DFT results

Si(CH₃)(OC(CF₃)(CHC(CF₃)(O))) on a (0001)-oriented ruthenium surface by RPBE//rev-vdW-DF2 (remark: the same calculation in rev-vdW-DF2 missed its lab check) -> formation energy (against CH4(g), SiH4(g), H2O(g), HF(g) and H2(g)) 10.49 eV
clean (110) facet of Mo, inhibitor layer of 2,2,6,6-tetramethyl-3,5-heptanedione (enol) (bound by Hthd → C11H19O2* + ½ H2), 1.54 nm² surface unit cell by rev-vdW-DF2//r²SCAN+rVV10 (remark: r2SCAN+rVV10 missed its lab check on layers' densities and losses) -> reaction energy per added molecule (from 0 to 0.7 per nm²) -3.44 eV, reaction energy per added molecule (from 0.7 to 1.3 per nm²) -3.42 eV, reaction energy per added molecule (from 1.3 to 2 per nm²) -1.33 eV
amorphous 4:1:1 indium-gallium-zinc oxide, O atom (bonded to 2 In, 1 Ga and 1 Zn; 2.59 Å from the defect) at interstitial H (charge +1; as a hydroxyl; nearest metals Zn at 2.2 Å, Zn at 2.3 Å, In at 2.7 Å, In at 2.7 Å and In at 2.8 Å) by HSE06 on r²SCAN geometries (remark: such values missed their lab check; a learned potential made the glass; includes a lasting rearrangement of the glass) -> quadrupole coupling C_Q of ¹⁷O 2.45 MHz
CH₃N(C)CH on Ni(111) by RPBE//rev-vdW-DF2 (remark: the same calculation in rev-vdW-DF2 missed its lab check) -> formation energy (against CH4(g), NH3(g) and H2(g)) 5.52 eV